crystal & space group & system & theory & remark & result \\
\hline
gaseous GaH2(NMe2) & - & name: (dimethylamido)dihydridogallium & r2SCAN-D4//ωB97X-D3(BJ) & this method's mean absolute error is over its lab check's limit & vertical ionization energy 8.15 eV \\
[1-10] asymmetric tilt grain boundary Σ11 (77-1)//(-5-57) of fcc copper & - & - & RPBE & the same calculation in r2SCAN missed its lab check; a lower structure may exist; may depend on the cell's size & grain boundary energy per unit area 0.601 J/m^2 \\
cubic Ni-Al compound NiAl & Pm-3m & freestanding (111) thin film (t = 0.74 nm), 9 atomic planes, both outermost planes Al, [10-1] transport at 300 K, from projections onto atom-centered spheres & r²SCAN & - & G$_{layer}$/G$_{total}$ (ballistic, layer 1 from the top, Al) 3.6 %; G$_{layer}$/G$_{total}$ (ballistic, layer 2 from the top, Ni) 18.8 %; G$_{layer}$/G$_{total}$ (ballistic, layer 3 from the top, Al) 2.3 %; G$_{layer}$/G$_{total}$ (ballistic, layer 4 from the top, Ni) 24.4 %; G$_{layer}$/G$_{total}$ (ballistic, layer 5 from the top, Al) 1.8 % \\
cubic Si & Fd-3m & C interstitial at the Lomer dislocation, Burgers vector 1/2⟨110⟩, line along ⟨110⟩, glide plane (001), core structure: 5/7 ring, one defect per 15.4 Å of line & dielectric-dependent r2SCAN hybrid on r2SCAN geometries & the same calculation in r2SCAN missed its lab check; the crystal between the cell's cores is strongly sheared & defect–dislocation interaction energy at defect charge q = 0, with attraction counted as positive 1.82 eV \\
InGaZnO$_4$ (amorphous, 6.9 surface OH per nm²) & - & C atom (in C2H6GaO; bonded to 3 H and C) of the adsorbed product of the step O-GaEt2* + H2O → O-GaEt(OH)* + C2H6 (earlier: GaEt3 binds at O-H and loses Et as C2H6), at a coverage of 0.86/nm² & PBEsol ΔSCF on r2SCAN+rVV10 geometries & not checked against measurements; one small patch, and a learned potential made the glass; the surface is metastable, as it has a lower form; the product may have lower forms & C 1s core-level shift (CLS) referenced to the C atom with 3 H and one C as neighbors in an isolated GaEt3 molecule -0.28 eV \\
Ce-doped polar orthorhombic HfO$_2$ (Pca2₁) with Ce on 6.25% of cation sites & - & Hf$_{30}$Ce$_2$O$_{64}$ SQS (one configuration), (111) film strained biaxially by -2%, collective polarization reversal, anions crossing the cation planes, Pbcm-mediated & GGA-PBEsol & the same calculation in r2SCAN+rVV10 missed its lab check; real films switch at far lower fields & intrinsic switching field from the maximum slope of the energy path, forward 19.5 MV/cm; homogeneous-switching coercive field from the path's steepest slope, backward 18.4 MV/cm \\
cubic Au & Fm-3m & freestanding (111) thin film (t = 1.19 nm), 5 monolayers & PBEsol on rescaled r2SCAN geometries & - & Fermi-level DOS per atom 0.303 states/(eV atom) \\
monoclinic HfO2 & P21/c & Ce on Hf's site & G₀W₀@r2SCAN + r2SCAN relaxation energies & less sure for a partly filled d or f shell; the host's gap may be too narrow; not converged with the cell's size; not checked against measurements & charge-state transition level (-/0) referenced to the VBM 3.59 eV \\